Computed values

| Compound | Symmetry | Case | Theory | Remark | Result |
|---|---|---|---|---|---|
| PbTe₃ | P4̄2₁m | - | HSE06+D3 | - | formation energy -0.1 eV atom⁻¹ |
| (201) Sc₃ZrN₄ surface | Cmmm | - | r2SCAN | on (201), next to N and Zr | r2SCAN H₂* dissociation barrier 0.60 eV; dissociative adsorption barrier of gas-phase H₂ (r2SCAN) 0.501 eV; E_ads(dissociated H₂, adjacent fragments, r2SCAN) 0.25 eV; r2SCAN TS energy for H₂ dissociation relative to the gas-phase molecule and clean surface 0.50 eV |
| defect chalcopyrite HgAl₂Te₄ | - | - | r2SCAN | - | total magnetic moment per atom 0.0 μB/atom |
| LiTaTeO6 | R3 | (10-11) surface | r2SCAN+rVV10 | may be polar | γ_surf 1.8 J/m² |